{"formula": "Li2MoO4", "sg": "I-42d", "xc": "r2SCAN", "density ρ [g/cm^3]": 3.31, "energy above the lowest-energy combination of other phases [meV atom⁻¹]": 16, "cohesive energy per atom [eV atom⁻¹]": 5.18, "expt.": "Li2MoO4 (R-3): density = 3.03 g/cm³ (single crystal)"}
{"formula": "tetragonal ZrNi₉Si₄", "sg": "I4/mcm, No. 140", "xc": "r2SCAN", "density ρ [g/cm^3]": 7.41, "cohesive energy per atom [eV atom⁻¹]": 5.24, "DOS at EF [per eV per atom]": 0.655}
{"formula": "rhombohedral CsAg₃S₂", "sg": "R3̄m, No. 166", "xc": "r2SCAN", "density ρ [g/cm^3]": 4.17, "energy above the lowest-energy combination of other phases [meV atom⁻¹]": 31, "cohesive energy per atom [eV atom⁻¹]": 3.04}
{"formula": "rhombohedral KC₂N₃", "sg": "R3, No. 146", "xc": "r2SCAN+rVV10", "density ρ [g/cm^3]": 2.28, "energy above the lowest-energy combination of other phases [meV atom⁻¹]": 40, "cohesive energy per atom [eV atom⁻¹]": 5.37}
{"formula": "hexagonal GeSb4Te7", "sg": "P-3m1", "xc": "optB86b-vdW", "density ρ [g/cm^3]": 6.35, "energy above the lowest-energy combination of other phases [meV atom⁻¹]": 1, "expt.": "density = 6.503 g/cm³ (trigonal, calculated from lattice parameters)"}
{"formula": "tetragonal BaMg₂O₃", "sg": "I4/mmm, No. 139", "xc": "r2SCAN", "density ρ [g/cm^3]": 4.87, "energy above the lowest-energy combination of other phases [meV atom⁻¹]": 68, "cohesive energy per atom [eV atom⁻¹]": 5.16}
{"formula": "tetragonal CsTl₂F₃", "sg": "I4/mmm, No. 139", "xc": "r2SCAN+rVV10", "density ρ [g/cm^3]": 7.24, "energy above the lowest-energy combination of other phases [meV atom⁻¹]": 58, "cohesive energy per atom [eV atom⁻¹]": 3.53}
{"formula": "orthorhombic SrHg₂Bi", "sg": "Cmcm, No. 63", "xc": "r2SCAN", "density ρ [g/cm^3]": 9.90, "cohesive energy per atom [eV atom⁻¹]": 1.75, "DOS at EF [per eV per atom]": 0.35}
{"formula": "tetragonal ordered NaGa₀.₅Al₀.₅Te₂", "sg": "I4̄2m, No. 121", "xc": "r2SCAN", "density ρ [g/cm^3]": 4.63, "energy above the lowest-energy combination of other phases [meV atom⁻¹]": 13, "cohesive energy per atom [eV atom⁻¹]": 2.98}
{"formula": "monoclinic K₂Mo₃O₁₀", "sg": "C2/c, No. 15", "xc": "r2SCAN", "density ρ [g/cm^3]": 3.58, "cohesive energy per atom [eV atom⁻¹]": 5.34, "expt.": "density = 3.6 g/cm³ (single crystal, experimental density, direct density measurement)"}
{"formula": "monoclinic ordered Sr₀.₅Ca₁.₅N₃", "sg": "Cm, No. 8", "xc": "r2SCAN", "density ρ [g/cm^3]": 3.08, "energy above the lowest-energy combination of other phases [meV atom⁻¹]": 53, "cohesive energy per atom [eV atom⁻¹]": 4.34, "DOS at EF [per eV per atom]": 0.37}
{"formula": "tetragonal Ba₄Cu₃FeO₈", "sg": "P4₂/mmc, No. 131", "xc": "r2SCAN+U", "density ρ [g/cm^3]": 6.22, "energy above the lowest-energy combination of other phases [meV atom⁻¹]": 13}
{"formula": "TlNp2O6", "sg": "P4bm", "xc": "r2SCAN", "density ρ [g/cm^3]": 8.28, "cohesive energy per atom [eV atom⁻¹]": 5.85}
{"formula": "rhombohedral YOF", "sg": "R-3m", "xc": "r2SCAN", "density ρ [g/cm^3]": 5.23, "energy above the lowest-energy combination of other phases [meV atom⁻¹]": -27, "cohesive energy per atom [eV atom⁻¹]": 6.81, "expt.": "density = 5.23 g/cm³ (rhombohedral, powder, X-ray density, X-ray diffraction)"}
{"formula": "orthorhombic KSrMn₂O₅", "sg": "Pmc2₁, No. 26", "xc": "r2SCAN", "density ρ [g/cm^3]": 4.62, "energy above the lowest-energy combination of other phases [meV atom⁻¹]": 124, "cohesive energy per atom [eV atom⁻¹]": 4.82}
{"formula": "monoclinic CsAgF₅", "sg": "P2₁, No. 4", "xc": "r2SCAN+rVV10", "density ρ [g/cm^3]": 4.59, "energy above the lowest-energy combination of other phases [meV atom⁻¹]": 27, "cohesive energy per atom [eV atom⁻¹]": 2.90}